Calculated properties

In experiments on PbTiO3 (tetragonal, P4mm), the highest zone-centre phonon is 794 cm⁻¹ (single crystal, A1(LO3) mode, Raman). According to DFT (PBE), PbTiO₃ (lead titanate) (space group Amm2, #38) (remark: without LO-TO splitting) has a highest Γ-point phonon frequency of 593 1/cm.
According to DFT (PBEsol), Zn₂As₂O₇ (zinc pyroarsenate) (space group C2/m, #12) (+1% biaxial strain in the (010) plane) has a harmonic mean of the directional hole effective masses of 1.840 m0, a strain-induced change in total energy of 0.942 meV atom⁻¹ and a mean biaxial stress (tension positive) of 1.440 GPa.